{"compound": "Cr adatom on W(100)", "method": "r2SCAN+rVV10", "remark": "functionals disagree on its spin; the slab's magnetism may be an artefact", "adatom–W bond length (shortest) at the most stable site [Å]": 2.62, "height above the topmost atom of the clean surface at the most stable adsorption site [Å]": 1.44, "net atomic charge from Bader analysis at the most stable site [e]": 0.12, "absolute Hirshfeld spin moment of the adatom at its most stable site [μB]": 3.47}